1. Ag4 Al1 Zn2 (Cmmm): r²SCAN+SOC (remark: doubtful: it includes the strain energy of another functional's geometry) formation energy 0.0 eV per atom
2. Heusler ScCo2Sn: RPA@PBEsol (remark: doubtful: it includes the strain energy of another functional's geometry) formation energy -0.4 eV per atom
3. Al1 B2 Ga1 P4 (Amm2): PBEsol formation energy -0.2 eV per atom
4. Ga1 In1 Mg4 N8 Nb2 (Pm): r²SCAN+D3(BJ)-ATM (remark: doubtful: it includes the strain energy of another functional's geometry) formation energy -1.0 eV per atom